DFT results

Task: estimate the HSE06 result for triclinic C4H7N8NaO3 (space group P-1, triclinic).
Answer: calculated minimum vertical gap between the valence and conduction bands 4.73 eV and calculated energy gap including spin-orbit interaction 4.62 eV

Q: What does HSE06 give for orthorhombic CdTe (space group Pmmn, orthorhombic)?
A: The calculated minimum vertical gap between the valence and conduction bands is 1.69 eV, the calculated energy gap including spin-orbit interaction is 1.40 eV and the calculated direct band gap with SOC is 1.40 eV.
In the lab, CdTe (F-43m) shows a band gap of 1.45 eV (298 K). In the lab, CdTe (zinc blende, F-43m) shows a band gap of 1.47 eV (298 K).

Task: estimate the HSE06 result for Zn5Te4S (space group Imm2).
Answer: calculated minimum vertical gap between the valence and conduction bands 1.99 eV, calculated energy gap including spin-orbit interaction 1.80 eV and calculated direct band gap with SOC 1.80 eV

Q: What does HSE06 give for tetragonal InCo2Nb2Sb (space group I-42d, tetragonal)?
A: The calculated minimum vertical gap between the valence and conduction bands is 0.95 eV, the calculated energy gap including spin-orbit interaction is 0.89 eV and the calculated direct band gap with SOC is 0.89 eV.